HSE06 run on Si, nitrogen-gold pair (NSi–AuSi), charge -1, spin 1/2, about Cs symmetry, nucleus: N with 3 Si at 1.84 Å, part of the defect, 3.07 Å from the atom with the most spin finished: ¹⁴N HFC principal value Aii (lowest in magnitude) = 0.04 MHz, principal component of A(¹⁴N) with the second-largest magnitude = -0.07 MHz, A(¹⁴N) principal value (largest in magnitude) = 0.81 MHz, core contribution to A_iso(¹⁴N) = -0.20 MHz
HSE06 run on β-Si₃N₄, arsenic incorporated on the silicon sublattice (AsSi), charge -2, spin 1/2, about C1 symmetry, nucleus: N with 2 Si at 1.71 Å and 1 As at 1.91 Å, 1.91 Å from the atom with the most spin (remark: this charge is never the stable one) finished: ¹⁴N HFC principal value Aii (lowest in magnitude) = -1.22 MHz, principal component of A(¹⁴N) with the second-largest magnitude = -1.71 MHz, A(¹⁴N) principal value (largest in magnitude) = 5.85 MHz, core contribution to A_iso(¹⁴N) = -1.89 MHz
HSE06 run on Si₂N₂O in Cmc2₁, antimony incorporated on the silicon sublattice (SbSi), charge 0, spin 1/2, about C1 symmetry, nucleus: N with 2 Si at 1.71 to 1.72 Å and 1 Sb at 2.02 Å, 2.02 Å from the atom with the most spin finished: ¹⁴N HFC principal value Aii (lowest in magnitude) = 6.17 MHz, principal component of A(¹⁴N) with the second-largest magnitude = 6.36 MHz, A(¹⁴N) principal value (largest in magnitude) = 9.39 MHz, core contribution to A_iso(¹⁴N) = -0.63 MHz
HSE06 run on AlN, hydrogen-vacancy pair (Hᵢ–V_{Al}), charge +1, spin 3/2, about Cs symmetry, nucleus: N with 3 Al at 1.88 to 1.90 Å, with the most spin, mean of 3 alike (remark: a state with opposed spins is lower; the ground state is unsure) finished: ¹⁴N HFC principal value Aii (lowest in magnitude) = -4.21 MHz, principal component of A(¹⁴N) with the second-largest magnitude = -4.30 MHz, A(¹⁴N) principal value (largest in magnitude) = 33.3 MHz, core contribution to A_iso(¹⁴N) = -12.4 MHz